Computed values

Q: What does r2SCAN give for B3 Mn2 [Cmcm]?
A: The elastic stiffness C44 is 188 GPa, the elastic stiffness C55 is 151 GPa and the elastic stiffness C66 is 151 GPa.

Task: estimate the r2SCAN result for Li5 O5 Sb1 [C2/m].
Answer: effective mass of electrons 0.56 m₀

Task: estimate the r2SCAN result for Mn3 Se2 Sn2 [R-3m].
Answer: formation energy -0.31 eV/atom

Q: What does r²SCAN+rVV10 give for Pa1 Sc1 Te4 Tl2 [P2/m]?
A: The NN Sc–Te separation is 2.98 Å, the NN Pa–Te separation is 3.09 Å and the NN Tl–Te separation is 3.36 Å.

Task: estimate the r²SCAN+rVV10 result for Tl2HgBr4 [C2/m].
Answer: formation energy -0.77 eV/atom

Task: estimate the r²SCAN+rVV10 shifted to the HSE06 gap result for Ag1 Bi1 Cl4 [C2/c].
Answer: energy at which direct absorption first reaches 1 per micrometre 4.24 eV, calculated offset of the absorption onset above the band gap 0.07 eV, energy at which direct absorption first reaches 10 per micrometre 4.36 eV, α at 589 nm (direct transitions only) 0.00 per μm and ideal PCE at 0.5 μm absorber thickness (direct transitions only) 0.0 %

Q: What does r2SCAN give for B2 RhGa [Pm-3m]?
A: The average Rh Bader charge is -0.67 e and the average Ga Bader charge is 0.67 e.

Task: estimate the r2SCAN result for Li6CuB4O10 [P1].
Answer: effective mass of electrons 25.00 m₀

Task: estimate the r2SCAN result for Heusler YPd<sub>2</sub>Sb.
Answer: L* 80, CIELAB a* 1, b* 23 and C* (CIELAB color) 23

Q: What does r²SCAN+U give for Ba3Ti4O9 [C2]?
A: The E(VB) − E(VB−1) in the spin channel of the valence-band maximum is 0.11 eV.

Q: What does r2SCAN give for N1 O3 Sc4 [Pm-3m]?
A: The density of states at the Fermi energy is 0.33 per eV per atom.

Task: estimate the r2SCAN result for Cu2Ge [P-62m].
Answer: imaginary part of the interband dielectric function at 0.5 eV 97, imaginary part of the interband dielectric function at 0.75 eV 62, imaginary part of the interband dielectric function at 1 eV 39, imaginary part of the interband dielectric function at 1.25 eV 24, imaginary part of the interband dielectric function at 1.5 eV 19 and imaginary part of the interband dielectric function at 2 eV 18

Task: estimate the r²SCAN+rVV10 shifted to the HSE06 gap result for Cl6 K1 Ta1 [C2/c].
Answer: RI at 589 nm (close to the ab-plane normal) 2.03, refractive index n along [010] at λ = 589 nm 2.03 and refractive index at 589 nm for light polarized at 6° to a 2.05

Q: What does r2SCAN give for Y2NpN4 [Pbam]?
A: The net magnetic moment μ is 0.00 μ_B/atom.

Task: estimate the r²SCAN shifted to the HSE06 gap+SOC result for F10 Fr1 La3 [Fm-3m].
Answer: energy at which direct absorption first reaches 10 per micrometre 9.25 eV, α at 589 nm (direct transitions only) 0.00 per μm and ideal PCE at 0.5 μm absorber thickness (direct transitions only) 0.0 %

Task: estimate the r2SCAN result for Na3 Np2 Pu1 S6 [C2/m].
Answer: μ_Np 3.62 μ_B and μ_Pu 4.81 μ_B

Q: What does HSE06 give for Br1 Cl2 K1 Mn1 [P4/mmm]?
A: The calculated minimum direct band gap is 5.24 eV.

Task: estimate the r²SCAN+rVV10 result for Br14 Fe1 Zr6 [Cmce].
Answer: formation energy relative to the convex hull 0.0 meV/atom, cohesive energy E<sub>c</sub> 4.46 eV/atom and ρ 4.64 g/cc

Q: What does r2SCAN give for Al1 Ga1 Zr1 [Pnma]?
A: The L* is 77, the CIELAB a* is 1, the b* is 0.00 and the C* (CIELAB color) is 1.

Q: What does r²SCAN+rVV10 give for Y3Sc3RuBi2 [P-62m]?
A: The normalized volume derivative of the magnetic moment, (V/M)(dM/dV) is 4.78 and the bulk modulus (K) is 72.0 GPa.

Q: What does r2SCAN give for SrCaAu4 [Immm]?
A: The maximum ρλ over the transport axes is 26.6 ×10⁻¹⁶ Ω m².

Task: estimate the r2SCAN result for Au1 Sc3 Si3 [C2/m].
Answer: distance between nearest silicon atoms 2.34 Å, NN Au–Si separation 2.46 Å and NN Sc–Si separation 2.76 Å

Task: estimate the r²SCAN+SOC result for B3 I3 O13 Pb10 [Cc].
Answer: VB spin splitting 15 meV, conduction-electron spin splitting 9 meV and spin-splitting parameter α of the conduction band 0.20 eV Å

Task: estimate the r²SCAN+U result for O9 Pu3 Rb1 [P-1].
Answer: Pu 6d partial density of states at the Fermi level per eV per Pu atom 0.004, Pu 5f partial density of states at the Fermi level per eV per Pu atom 0.18 and O 2p partial density of states at the Fermi level per eV per O atom 0.027